Computed values

formula	case	method	remark	result
gas-phase reaction TeH(OMe) → TeH + OMe	-	ωB97M-V//PBE0-D3(BJ)	not checked against measurements; spin-orbit coupling is treated only roughly	bond dissociation enthalpy at 298 K 191.1 kJ/mol; ΔG (298 K, 1 bar) 151 kJ/mol; ΔG (500 K, 1 bar) 123 kJ/mol; ΔG (700 K, 1 bar) 96 kJ/mol
gaseous Fe(acnac)2	acnac: 4-methylamino-3-penten-2-onato	ωB97M(2)//PBE0-D3(BJ)	-	triplet energy relative to the quintet 6.3 kJ/mol
non-crystalline HfO2 confined between the (001) faces of two TaN electrodes	Ta atom (bonded to 6 N at 2.18 to 2.29 Å and 2 Ta at 2.75 to 2.80 Å; 2.0 Å into the electrode from the electrode's outer plane) in a stack	LAK ΔSCF on r2SCAN geometries	atoms' shifts narrowly missed their lab check; one small model of the interface	Fermi-referenced Ta 4f binding energy of the solid minus the vacuum-referenced value for TaF5 gas -11.97 eV; Ta 4f core-level shift relative to the mean binding energy inside the electrode -0.31 eV
N2H4* → 2 NH2* on Cp-precovered Ru(0001) (1.9 Cp/nm²)	lateral cell area: 1.59 nm²	harmonic transition-state theory on rev-vdW-DF2	this method missed its lab check on clean surfaces' barriers	log10 of the forward rate constant in s⁻¹ at 200 °C 10.2; log10 of the forward rate constant in s⁻¹ at 300 °C 10.7; log10 of the forward rate constant in s⁻¹ at 400 °C 11.1; log₁₀(k_−1/s⁻¹), reverse step, per site with θ = 1 for each reacting adsorbate, T = 300 °C -6.5